First-principles data

Crystal	System	Theory	Remark	Result
InGaZnO<sub>4</sub> in the amorphous state	O atom (bonded to 1 In, 2 Ga and 1 Zn; 2.58 Å from the defect) at an O vacancy holding one H (charge -1; as H on metal; the missing O was bonded to 1 In, 1 Ga and 1 Zn; nearest metals In at 1.5 Å, Ga at 1.6 Å, Ga at 2.6 Å, Ga at 3.5 Å and Ga at 3.6 Å)	HSE06 on r²SCAN geometries	such values missed their lab check; a learned potential made the glass; the structure isn't a minimum in HSE06; metals trap two of the electrons, and in HSE06 such forms are almost never as stable as charge +1	quadrupole coupling C_Q of ¹⁷O 2.89 MHz
amorphous In-Ga oxide (In:Ga = 1:2)	O atom (bonded to 2 In and 2 Ga; 2.80 Å from the defect) at interstitial H (charge +1; as a hydroxyl; nearest metals Ga at 2.4 Å, Ga at 2.5 Å, In at 2.6 Å, In at 2.9 Å and In at 3.1 Å)	LAK on r²SCAN geometries	such values missed their lab check; a learned potential made the glass	quadrupole coupling C_Q of ¹⁷O -0.93 MHz
amorphous 1:3:2 indium-gallium-zinc oxide	O atom (bonded to 2 Ga and 1 Zn at 1.81 to 2.04 Å), quenched sample no. 5, free of defects	HSE06 on r²SCAN geometries	such values missed their lab check; a learned potential made the glass	quadrupole coupling C_Q of ¹⁷O -5.05 MHz
In<sub>2</sub>O<sub>3</sub> in the amorphous state	O atom (bonded to 4 In; to 3 In without the defect; 2.83 Å from the defect) at an O vacancy holding two H (charge 0; as two H on metals; the missing O was bonded to 4 In; nearest metals In at 2.0 Å, In at 2.1 Å, In at 2.9 Å, In at 3.2 Å and In at 3.6 Å)	DFT-r2SCAN	such values missed their lab check; a learned potential made the glass; the structure isn't a minimum in HSE06	quadrupole coupling C_Q of ¹⁷O 3.47 MHz; field-gradient asymmetry η 0.43